Calculated properties

The (11-20) surface of CoAuIn3 (P3m1) (4.5 Å film) was studied in DFT-r2SCAN, where its E<sub>surf</sub> equals 0.86 J m⁻².
Within DFT-r2SCAN, a (0001) slab of Zn<sub>3</sub>Zr (P6<sub>3</sub>/mmc, No. 194) (film thickness 10.8 Å) is found to have an E<sub>surf</sub> of 1.57 J m⁻².